{"formula": "(2×2)-O_fcc/Ir(111) at θ_O = 0.25", "case": "surface Ir atom (bonded to 9 Ir, and to Cl of the adsorbate; 1.2 Å below the adsorbate-free surface's top heavy atom; one of 2 alike) beside intact adsorbed TiCl4, surface concentration Γ = 0.98 nm⁻²", "xc": "RPBE ΔSCF on r2SCAN+rVV10 geometries", "remark": "its lab check passed, but had no case like this", "EB(Ir 4f7/2) (EF = 0, calibrated to one experimental line) [eV]": 60.49, "ΔBE(Ir 4f7/2) vs. the substrate peak [eV]": -0.32}